DFT results

According to DFT (r2SCAN), magnesium titanium nitride (MgTi3N) (space group Pm-3m, cubic) (no spin) has a volume of 15 Å3/atom.
According to hybrid DFT (HSE06), barium scandium oxide (Ba3Sc2O6) (space group I4/mmm, tetragonal) has a formation energy of the most stable exchange antisite pair of 2.90 eV.